First-principles data

CaLaSi₂ (Pmc2₁) by DFT (PBEsol) → lowest optical phonon at the zone centre (negative if imaginary) 86.92 cm⁻¹, electron-phonon coupling constant λ 0.549, electrons' mean free path at 300 K 2.675 nm
TiFeO₃ (Amm2) by r2SCAN meta-GGA (remark: doubtful: the run may have ended in a false, metastable or unconverged electronic or spin state) → lowest optical phonon at the zone centre (negative if imaginary) 111.7 cm⁻¹
TaTi₂SiC₄ (P3m1) by MACE-MPA-0 (machine-learned potential) → lowest optical phonon at the zone centre (negative if imaginary) 74.43 cm⁻¹
hcp Fe (P6₃/mmc), +0.75% biaxial strain in the (11-20) plane by DFT-LDA → lowest optical phonon at the zone centre (negative if imaginary) 248.9 cm⁻¹
CH₃Cl (Cmc2₁), at 6 GPa by r2SCAN+D3(BJ) → lowest optical phonon at the zone centre (negative if imaginary) 130.0 cm⁻¹
K4H2ClBr (P2/m), at 6 GPa by HSE06 hybrid DFT → lowest optical phonon at the zone centre (negative if imaginary) 51.06 cm⁻¹
NiW₃B₄ (Cm), +3.6% shear strain between [100] and [010] by DFT (PBEsol) → lowest optical phonon at the zone centre (negative if imaginary) 92.79 cm⁻¹
Mg₂AlGa₃O₈ (R-3m), +4.5% shear strain between [11-20] and [1-100] by r2SCAN meta-GGA → lowest optical phonon at the zone centre (negative if imaginary) 136.5 cm⁻¹, mean electronic relative permittivity 3.305, long-wavelength refractive index (mean over directions) 1.818
Ga₄BSb₅ (I-4m2) by r2SCAN meta-GGA → lowest optical phonon at the zone centre (negative if imaginary) 46.79 cm⁻¹
MgAg₂GeSe₄ (I-4), +1.6% uniaxial strain along [100], other dimensions held by HSE06 hybrid DFT → lowest optical phonon at the zone centre (negative if imaginary) 29.23 cm⁻¹
RhB (P6₃/mmc) by DFT-LDA → lowest optical phonon at the zone centre (negative if imaginary) 217.3 cm⁻¹
W₂SeS₂Te (Cm), +1% uniaxial strain along [001] by r2SCAN+rVV10 → lowest optical phonon at the zone centre (negative if imaginary) 20.29 cm⁻¹
AgInAt₄ (I-4) by PET-MAD-S 1.6 (machine-learned potential) → lowest optical phonon at the zone centre (negative if imaginary) 26.07 cm⁻¹
Y₂AgGa (Amm2) by HSE06 hybrid DFT → lowest optical phonon at the zone centre (negative if imaginary) 97.65 cm⁻¹
Co₄Al₃GaGe₄ (I4mm) by DFT (PBEsol) → lowest optical phonon at the zone centre (negative if imaginary) 116.4 cm⁻¹
KLiCu₂Br₄ (I222) by HISS → lowest optical phonon at the zone centre (negative if imaginary) 31.38 cm⁻¹
LuNi₂Si₂ (I4/mmm), +1% uniaxial strain along [100] by DFT (PBEsol) → lowest optical phonon at the zone centre (negative if imaginary) 137.1 cm⁻¹
SiGe (P6₃mc) by PET-MAD-S 1.6 (machine-learned potential) → lowest optical phonon at the zone centre (negative if imaginary) 64.60 cm⁻¹
Y₂LuAlS₆ (R3) by DFT (PBEsol) → lowest optical phonon at the zone centre (negative if imaginary) 83.30 cm⁻¹, mean electronic relative permittivity 6.954, long-wavelength refractive index (mean over directions) 2.637, birefringence (extraordinary less ordinary index) -0.013
L12 Fe₃Pt (Pm-3m), +1.5% biaxial strain in the (111) plane by MEAM (force field) → lowest optical phonon at the zone centre (negative if imaginary) 137.9 cm⁻¹
SrCuRuGe₂ (I-4m2) by HISS → lowest optical phonon at the zone centre (negative if imaginary) 129.6 cm⁻¹
MoPt₃ (Pmmn), +1.6% biaxial strain in the (100) plane, other dimensions held by MEAM (force field) → lowest optical phonon at the zone centre (negative if imaginary) 56.32 cm⁻¹
Ga₂O₃ (Pbcn) by r2SCAN meta-GGA → lowest optical phonon at the zone centre (negative if imaginary) 139.1 cm⁻¹
BiSbAlS4I (Cm) by SevenNet-l3i5+D3(BJ) (machine-learned potential) → lowest optical phonon at the zone centre (negative if imaginary) 40.48 cm⁻¹
BaLaZn₂Ge₂ (P-3m1) by HSE03 → lowest optical phonon at the zone centre (negative if imaginary) 69.23 cm⁻¹
NiAl₃ (C2/m), +2% uniaxial strain along [100] by DFT-LDA → lowest optical phonon at the zone centre (negative if imaginary) 87.38 cm⁻¹
MnGaGe (P4/nmm) by r2SCAN meta-GGA → lowest optical phonon at the zone centre (negative if imaginary) 92.42 cm⁻¹
fluorite-type CoSi₂, +4.5% shear strain between [110] and [001] by DFT-LDA → lowest optical phonon at the zone centre (negative if imaginary) 333.9 cm⁻¹
LuScCu2O2Te2 (P4mm) by optPBE-vdW → lowest optical phonon at the zone centre (negative if imaginary) 41.22 cm⁻¹
FePt2In (P4/mmm) by HSE06 hybrid DFT (remark: not the ground state) → lowest optical phonon at the zone centre (negative if imaginary) 33.60 cm⁻¹
SnSb₂O₆ (C2/c) by DFT (PBEsol) (remark: doubtful: differences from other cells or methods may come from unequal k-meshes, smearings or other settings) → lowest optical phonon at the zone centre (negative if imaginary) 63.65 cm⁻¹
CsZnCuSe₂ (Cmme) by PET-OMat-S (machine-learned potential) → lowest optical phonon at the zone centre (negative if imaginary) -32.92 cm⁻¹